First-principles data

Ga6P3As2Sb in Cm by MACE-MPA-0+D3(BJ) (machine-learned potential) → formation energy from the elements -0.30 eV atom⁻¹
CuSeS in Pca21 by MS2 (remark: doubtful: it includes the strain energy of another functional's geometry) → formation energy from the elements -0.04 eV atom⁻¹
copper cadmium tungsten oxide Cu2CdWO4 in I4mm by MS2 (remark: doubtful: it includes the strain energy of another functional's geometry) → formation energy from the elements -0.79 eV atom⁻¹
Ti4LaPb2NaO12 in P-42m by PBE → formation energy from the elements -2.64 eV atom⁻¹
YCd3 in Fm-3m by SevenNet-0 (machine-learned potential) → formation energy from the elements -0.30 eV atom⁻¹
GaAsS2Se2 in P2/m by PBEsol (remark: doubtful: it includes the strain energy of another functional's geometry) → formation energy from the elements -0.18 eV atom⁻¹
lithium rhenium molybdenum oxide Li2ReMoO6 in R-3 by PBE → formation energy from the elements -1.88 eV atom⁻¹
lead tungsten selenide PbWSe4 in P2/m by LDA (remark: doubtful: it includes the strain energy of another functional's geometry) → formation energy from the elements -0.22 eV atom⁻¹
TiPbCSe in R3m by rev-vdW-DF2 → formation energy from the elements 0.08 eV atom⁻¹
sodium gallium telluride NaGaTe2 in P4/mmm by PBEsol → formation energy from the elements -0.30 eV atom⁻¹
GeGa2Se2Te2 in I-4m2 by LDA → formation energy from the elements -0.13 eV atom⁻¹
titanium tantalum molybdenum selenide Ti2TaMoSe8 in Pmm2 by PBEsol (remark: doubtful: it includes the strain energy of another functional's geometry) → formation energy from the elements -0.88 eV atom⁻¹
HgMn2SeTe2 in P3m1 by PBEsol (remark: not the ground state) → formation energy from the elements -0.02 eV atom⁻¹
yttrium scandium gallium nitride YSc6GaN8 in Pm by PBE (remark: doubtful: it includes the strain energy of another functional's geometry) → formation energy from the elements -1.60 eV atom⁻¹
titanium silicide Ti2Si in Fd-3m by LDA → formation energy from the elements -0.11 eV atom⁻¹
ordered Ge0.75Si0.25 in P3m1 by PBE → formation energy from the elements 0.04 eV atom⁻¹
titanium cobalt nickel silicide TiCoNiSi6 in Imm2 by PBEsol → formation energy from the elements -0.43 eV atom⁻¹
TaTiGeSi3 in C2 by revTPSS (remark: doubtful: it includes the strain energy of another functional's geometry) → formation energy from the elements -0.61 eV atom⁻¹
sodium iron tantalum oxide NaFe5Ta4O18 in Cm by PBE+U → formation energy from the elements -2.46 eV atom⁻¹
alpha-SnO in P4/nmm by SevenNet-0 (machine-learned potential) (remark: doubtful: it includes the strain energy of another functional's geometry) → formation energy from the elements -1.32 eV atom⁻¹; vs measured: formation enthalpy -286.2 kJ/mol (298 K)
Al2Ga3PAs4 in R3m by MACE-MPA-0+D3(BJ) (machine-learned potential) → formation energy from the elements -0.38 eV atom⁻¹
lead cobalt zinc selenide Pb2CoZnSe4 in P4/mmm by LDA (remark: doubtful: it includes the strain energy of another functional's geometry) → formation energy from the elements -0.02 eV atom⁻¹
barium strontium tin oxide Ba2SrSn3O9 in P4/mmm by SevenNet-l3i5 (machine-learned potential) → formation energy from the elements -2.18 eV atom⁻¹
ordered Ag2S0.5Se0.5 in Amm2 by r2SCAN (remark: doubtful: it relaxed to a cell whose proportions differ from the given one's by over 8%) → formation energy from the elements -0.12 eV atom⁻¹